DFT results

When CsRbLi4Bi2 (Pmm2) is calculated with DFT-LDA, the shear modulus (Hill average) is 11.37 GPa, the Young's modulus (Hill average) is 28.12 GPa, the highest zone-centre vibration of the computed cell is 398.1 cm⁻¹, the Poisson's ratio (Hill average) is 0.237, the longitudinal speed of sound in a polycrystal is 2.676 km/s and the transverse speed of sound in a polycrystal is 1.571 km/s.